Task: estimate the r²SCAN result for the (111) intrinsic stacking fault in ZnTe (zinc telluride) in F-43m, cubic (under 3% tensile strain along the plane's normal, counting the work against that constant stress, repeated every 51 Å) (remark: not checked against measurements).
Answer: calculated energy gap E$_g$ of the pristine crystal (no fault) 1.575 eV

Task: estimate the HSE06 on r2SCAN geometries result for the coherent twin boundary on (111) in Si in Fd-3m (under 2% compressive biaxial strain in the plane, repeated every 35 Å) (remark: not checked against measurements).
Answer: calculated energy gap E$_g$ of the pristine crystal (no fault) 0.950 eV

Task: estimate the TASK on r2SCAN geometries result for the coherent (111) twin boundary in SiC (silicon carbide) in F-43m, cubic (a rotation twin, under 3% compressive strain along the plane's normal, counting the work against that constant stress, repeated every 34 Å) (remark: not checked against measurements).
Answer: calculated energy gap E$_g$ of the pristine crystal (no fault) 1.712 eV

Task: estimate the HSE06 on r2SCAN geometries result for the T2 (I3) stacking fault on (0001) in GaAs (gallium arsenide) in P6$_3$mc, hexagonal (repeated every 53 Å).
Answer: calculated energy gap E$_g$ of the pristine crystal (no fault) 1.354 eV

Q: What does HSE06 on r2SCAN geometries give for the twin lamella three spacings thick on (111) in GaN in F-43m (both faces together, repeated every 55 Å) (remark: not checked against measurements)?
A: The calculated energy gap E$_g$ of the pristine crystal (no fault) is 3.017 eV.

Q: What does TASK on r2SCAN geometries give for the hexagonal stacking inclusion, four layers thick, on (111) in GaSb (gallium antimonide) in F-43m, cubic (both faces together, repeated every 57 Å) (remark: not checked against measurements)?
A: The calculated energy gap E$_g$ of the pristine crystal (no fault) is 0.866 eV.

Task: estimate the HSE06 on r2SCAN geometries result for the coherent twin boundary on (111) in InAs in F-43m (a rotation twin, under 3% tensile strain along the plane's normal, counting the work against that constant stress, repeated every 36 Å) (remark: not checked against measurements).
Answer: calculated energy gap E$_g$ of the pristine crystal (no fault) 0.116 eV

Q: What does TASK on r2SCAN geometries give for the (0001) lamella of four cubic-stacked layers in ZnS (zinc sulfide) in P6$_3$mc, hexagonal (both faces together, repeated every 56 Å) (remark: not checked against measurements)?
A: The calculated energy gap E$_g$ of the pristine crystal (no fault) is 4.000 eV.